Computed values

| Compound | Symmetry | Theory | Result |
|---|---|---|---|
| K2Sc2NpO6 | C2/m | r²SCAN | calculated band-gap energy 1.52 eV |
| Fr4HgP2 | R-3m | r2SCAN+rVV10 | V/N 45.6 A^3/atom |
| SbP2O6F | C2/c | r²SCAN | calculated dE_g/d ln V -3.06 eV; calculated slope of the minimum direct gap vs. ln(V/V_0) -3.03 eV |
| C4H7O2N | P21 | r2SCAN+rVV10 | m_e* 1.80 mₑ |
| AcTl2O | P4/nmm | r2SCAN+rVV10 | density of states at the Fermi energy including spin-orbit interaction 0.24 per eV per atom |
| CsLiReCl6 | P312 | r2SCAN+rVV10 shifted to the HSE06 gap | refractive index at 589 nm (E ⊥ c) 1.80; refractive index at 589 nm for light polarized along c 1.79 |
| BiTm2Tl3Te6 | C2/m | r2SCAN+rVV10 | energy spacing of the two uppermost valence bands 1.05 eV |
| C4H2CoN2O5S | P21 | r2SCAN+rVV10 | ΔE_f -0.69 eV/atom |
| Cu7Ni5La | Imm2 | r²SCAN | volume-normalised absorption cross-section of a small spherical particle in water over 400–700 nm 16 μm²/μm³; volume-normalised absorption cross-section of a small spherical particle in water over 700–1350 nm 5.1 μm²/μm³ |
| hexagonal Am2O3 | - | r²SCAN | first-neighbor distance r(Am–O) 2.30 Å |
| CaSr11 | P4/mmm | r²SCAN | Drude plasma frequency 2.95 eV; rms band velocity at the Fermi level 5.27 ×10⁵ m/s; λ × ρ_0 31.1 ×10⁻¹⁶ Ω m²; ω_p,min 2.76 eV; maximum plasma frequency 3.04 eV; electrical resistivity times electron mean free path (ρ·λ) for transport along the best axis 29.3 ×10⁻¹⁶ Ω m² |
| ZnNaRbBr4 | P21/m | r2SCAN+rVV10 | energy spacing of the two uppermost valence bands 0.08 eV |